Formula, System, Functional, Remark, Result
CH3C(C)NC on Al/Co-terminated CoAl(110) in the presence of preadsorbed AlCl (3.3 × 10¹⁴ cm⁻²), surface cell area 0.91 nm², r2SCAN+rVV10//rev-vdW-DF2, the same calculation in rev-vdW-DF2 missed its lab check on clean surfaces; the energy of spin polarization is rev-vdW-DF2's; the program warned about an electronic state; the slab's lower magnetic state isn't used, ΔE_ads relative to the clean surface (positive = weaker adsorption) -0.30 eV
the gas-phase protolysis RhH(CO)4 + CH3C(O)OH → Rh(CH3C(O)O)(CO)4 + H2, -, PBE0-D3(BJ)//ωB97X-D3(BJ), the same calculation in ωB97M-V missed its lab check on transition metals' reaction enthalpies, reaction enthalpy ΔH_r (298 K) 61.7 kJ mol⁻¹
"an As dangling bond (backed by one As, one Ga and one In) near the interface of Al2O3 on As-terminated In0.5Ga0.5As(001)", "1.4 Å into the In0.5Ga0.5As from interface 2, the lower As-terminated (001) face of In0.5Ga0.5As against Al2O3, total charge 0, reaction: among the atoms of As• + H2S, a step that forms As-S", r2SCAN+rVV10, one path at one site in one model; a more direct path may be much lower; a doubtful saddle; no saddle lies above both ends; not checked against measurements, "activation energy for the reverse reaction, E_a,r 0.31 eV"
amorphous HfO2 with 6.7 OH per nm², "surface Hf atom (bonded to 6 O, and to N of the adsorbate; 3.2 Å below the adsorbate-free surface's top heavy atom) beside intact adsorbed tBuNH2, coverage 0.84 per nm²", r2SCAN+rVV10, "one small patch, and a learned potential made the glass", Hf-O bond length (min) 2.02 angstrom; maximum Hf–O bond length 2.27 angstrom; surface–adsorbate Hf–N bond length 2.44 angstrom